Calculated properties

compound	case	functional	remark	ΔEB(Ga 1s, initial state) with respect to the pristine-film Ga average [eV]	initial-state Ga 1s core-level shift (CLS) from the same atom's binding energy in the pristine structure [eV]
amorphous InGaZnO4 quenched at 270 K/ps	Ga atom (bonded to 4 O; to 5 O without the defect; 3.66 Å from the defect) at an O vacancy (charge +2; the missing O was bonded to 1 In and 2 Zn; nearest metals Zn at 1.9 Å, Zn at 2.3 Å, In at 2.4 Å, Zn at 3.3 Å and In at 3.3 Å)	r2SCAN	not checked against measurements; a learned potential made the glass; without the cell's charged background, about 0.2 eV higher per unit of positive charge; with the core hole its sign may differ	-0.02	-0.02